Cs3Rb2Cl3F2 [I4/mmm] by hybrid DFT (HSE06) → calculated energy band gap 5.88 eV
Tl$_2$PbCl$_8$ [C2/m, #12] by r2SCAN+rVV10 → calculated energy band gap 2.13 eV
Li$_2$PaBr$_6$ [P$\bar{3}$1m, #162] by hybrid DFT (HSE06) → calculated energy band gap 3.33 eV
wurtzite-stannite copper zinc germanium sulfide by hybrid DFT (HSE06) → calculated energy band gap 1.78 eV [measured: band gap = 2.2 eV (orthorhombic)]
Ba$_2$MnO$_4$ [I4/mmm, #139] by hybrid DFT (HSE06) → calculated energy band gap 1.73 eV
Na2AgAlP2 [Ibam] by hybrid DFT (HSE06) → calculated energy band gap 1.77 eV
MnNp$_2$N$_3$ [Immm, #71] by hybrid DFT (HSE06) → calculated energy band gap 0.00 eV
KCoZrS3 [P21/m] by hybrid DFT (HSE06) → calculated energy band gap 1.04 eV
MnOs$_2$F$_{12}$ [P$\bar{1}$, #2] by hybrid DFT (HSE06) → calculated energy band gap 3.37 eV
Ra$_2$ScAmO$_6$ [Fm$\bar{3}$m, #225] by hybrid DFT (HSE06) → calculated energy band gap 2.89 eV
orthorhombic perovskite YCoO$_3$ by GW (G0W0 from r2SCAN) → calculated energy band gap 1.59 eV
TmBr$_2$F [Immm, #71] by hybrid DFT (HSE06) (remark: 4f levels left out) → calculated energy band gap 4.86 eV
SrTi$_4$(AsO$_4$)$_6$ [R$\bar{3}$, #148] by hybrid DFT (HSE06) → calculated energy band gap 4.88 eV
PbVF$_7$ [P$\bar{1}$, #2] by hybrid DFT (HSE06) → calculated energy band gap 3.13 eV
Ru3Sn2S2 [R-3m] by hybrid DFT (HSE06) → calculated energy band gap 0.00 eV
Na3PbF7 [Cm] by DFT (r2SCAN) → calculated energy band gap 3.61 eV